Calculated properties

Ca5Mg3Si4 (P-43m) by LDA (remark: doubtful: it includes the strain energy of another functional's geometry) -> enthalpy of mixing ΔH<sub>mix</sub> from the Fm-3m end members Mg<sub>2</sub>Si and Ca<sub>2</sub>Si -31.34 meV/atom